GGA-PBEsol predicts that LuBiO2 in R-3m, No. 166 has a density of states within about 0.2 eV of the Fermi energy of 0.129 states/eV per atom.
rVV10 predicts that Au at the Ta position (Au_Ta) (site 1 of 2) in 6R-TaSe2 in R3m, No. 160 (1 in 8) has an energy of substitution of 2.9 eV.
HSE gives SrPt2ZnGe in I-4m2, No. 119 (remark: doubtful: it includes the strain energy of another functional's geometry) a formation energy of -0.8 eV/atom.
DFT-LDA gives the (100) surface of Cs2PtF4Cl2 in I4/mmm (13.9 Å film) an electron affinity χ of 4.8 eV.
HISS gives La6GaSb2 (10-10) in P-62m, No. 189 (22.1 Å film) a WF of 2.9 eV.
GGA-PBEsol predicts that Cd at the Pd position (Cd_Pd) (next to 7 Ge and 1 Pd) in Pd3Ge4 in R-3m, No. 166 (1 in 12) has a density of states within about 0.4 eV of the Fermi energy of 0.390 states/eV per atom.
GGA-PBEsol gives Ru2Si (001) in C2/m, No. 12 (5.4 Å film) a WF of 4.8 eV.
HSEsol predicts that HgP2 in P-3m1, No. 164 has a density of states within about 0.4 eV of the Fermi energy of 0.019 states/eV per atom.